Computed values

Task: estimate the r²SCAN+rVV10 result for a Ga dangling bond (backed by three N) near the interface of SiO2 on the polar faces of GaN (0.7 Å into the GaN from interface 1, the Ga face, (0001), of GaN against SiO2, total charge 0, reaction: among the atoms of Ga-H + HF, a step that breaks Ga-H and F-H and forms Ga-F, Ga-H and H-H) (remark: one path at one site in one model; an end point may not be fully relaxed; the path dips below its end; not checked against measurements).
Answer: relative energy of the final state (zero = neutral passivated site alone + HF gas) -0.87 eV

Q: What does PBE0-D3(BJ)//ωB97X-D3(BJ) give for the gas-phase ligand-exchange reaction MoO2Br2 + TiCl4 → MoO2BrCl + TiBrCl3 (remark: not checked against measurements)?
A: The Δ_rH(298 K) is 4.4 kJ/mol.

Task: estimate the r2SCAN meta-GGA result for Si_Zr in the TiN(001)/a-ZrO2/TiN(001) stack with 5.2 excess O per nm² (interface 1, 2.5 Å from the electrode's outermost plane, site bonded to 1 N and 6 O, 8.6×10¹³ /cm²) (remark: one site in one model; includes a wider rearrangement of the stack; only its sign was checked against measurements).
Answer: shift of the metal/oxide barrier for electrons (positive toward higher effective work function) -0.01 eV

Q: What does r²SCAN-D4//ωB97X-D3(BJ) give for the gas-phase ligand-exchange reaction WO(CH3)2F2 + Al(CH3)3 → WO(CH3)3F + Al(CH3)2F (remark: not checked against measurements)?
A: The H(TS) − ΣH(isolated starting reactants) at 298 K for step 2 of 2 on the singlet path is -61.1 kJ/mol.

Task: estimate the PBEsol on HSE06 geometries result for a Ge dangling bond (backed by three O) with P in place of the Ge (charge 0; 5.1 Å into the amorphous GeO2 from the interface; nearest its centre are P at 0.0 Å, O at 1.6 Å and O at 1.6 Å) in a stack of GeO2/Ge(001) structure after nitridation (remark: atoms' shifts narrowly missed their lab check; one small model of the interface).
Answer: defect-induced initial-state O 1s binding-energy shift averaged over 3 atoms 1.6 Å from the defect center 0.27 eV, initial-state shift in the 2p binding energy of one germanium atom caused by the defect centered 2.9 Å away 0.16 eV, initial-state shift in the 2p binding energy of one germanium atom caused by the defect centered 3.0 Å away 0.17 eV, initial-state shift in the 1s binding energy of one oxygen atom caused by the defect centered 3.1 Å away -0.02 eV, initial-state shift in the 2p binding energy of one germanium atom caused by the defect centered 3.2 Å away 0.16 eV and initial-state contribution to the defect-induced O 1s binding-energy shift ΔE_B of an individual atom 3.3 Å from the defect center (algebraically lower of 2 distinct shifts at that distance) -0.04 eV

Task: estimate the r2SCAN meta-GGA result for interstitial H near the Al2O3–InAs(001) interface (In-terminated InAs) (2.1 Å into the InAs from interface 2, the lower cation-terminated (001) face of InAs against Al2O3, bonded to 1 As at charge +1, bonded to 1 In at charge -1, Fermi level at the VBM of InAs, against H2 molecules) (remark: one site in one model; includes a wider rearrangement of the stack; not converged with the cell's size; not checked against measurements).
Answer: ΔE_f, charge state +1 0.24 eV and ΔE_f, charge state -1 1.52 eV

Task: estimate the harmonic transition-state theory on optB88-vdW//rev-vdW-DF2 result for the reaction Cu(P(CH3)3)(acac)* → Cu(P(CH3)3)* + acac* on Al-terminated θ-CuAl2(001) precovered with 2.7 CH3CH(CH2)CH3 per nm² (1.83 nm² cell, acac: acetylacetonate) (remark: the same calculation in rev-vdW-DF2 missed its lab check on clean surfaces' barriers; the layer rearranges into a higher form than its reference, and a lower one may exist; the search may have missed a lower arrangement of the layer; no saddle, as the path falls straight to the products; may be too fast, as any rise to the separated fragments isn't counted).
Answer: log₁₀ of the reaction probability per gas-surface collision at 300 °C, without blocking by the layer 0.0

Q: What does HSE06 on r²SCAN geometries give for a Ga atom (bonded to 5 O; 2.87 Å from the defect) at an O vacancy holding one H (charge +1; as H on metal; the missing O was bonded to 3 Ga; nearest metals Ga at 1.7 Å, Ga at 1.9 Å, Ga at 2.8 Å, Ga at 2.9 Å and Ga at 3.2 Å) in Ga2O3 in the amorphous phase (remark: such values missed their lab check; a learned potential made the glass)?
A: The nuclear quadrupole coupling constant C_Q of ⁷¹Ga is -17.3 MHz.